Simulation summary

[r2SCAN on HSE06 geometries] HZO in Pc, F_{O}-Sc_{Hf}, polar orthorhombic phase, Hf and Zr in alternate (001) planes, charge -1, spin 1/2, on the O site with 2 Hf and 1 Zr at a mean 2.11 Å, about C1 symmetry, nucleus: Zr with 7 O at 2.02 to 2.30 Å, 3.52 Å from the atom with the most spin (remark: hardly checked against measurements for such a metal; the orbital term is left out, and may be large; the isotropic part lacks core polarization; in a test radical the isotropic part was over 25% off the all-electron value): ⁹¹Zr anisotropic hyperfine coupling constant b (A∥ = a + 2b) = 0.50 MHz
[DD-PBE0 on HSE06 geometries] monoclinic zirconium dioxide, vanadium dopant on a Zr site, charge +2, spin 1/2, about C1 symmetry, nucleus: Zr with 7 O at 2.01 to 2.32 Å, 2.15 Å from the atom with the most spin (remark: hardly checked against measurements for such a metal; a lower, rearranged state exists; the isotropic part lacks core polarization): ⁹¹Zr anisotropic hyperfine coupling constant b (A∥ = a + 2b) = 0.47 MHz